formula	space group	system	method	result
calcium magnesium sulfide CaMgS2	I4_1/amd	-	DFT (r2SCAN)	volume 20 Å³/atom
1T-silicon ditelluride	-	-	r²SCAN+D4	shear modulus 11 GPa; Young's modulus 30 GPa
CaBiO2Cl	Cmcm	(010) facet	r²SCAN+rVV10	surface energy 0.5 J/m2
lithium strontium bromide Li2SrBr4	Imma	-	hybrid DFT (HSE06)	theoretical band gap 5.7 eV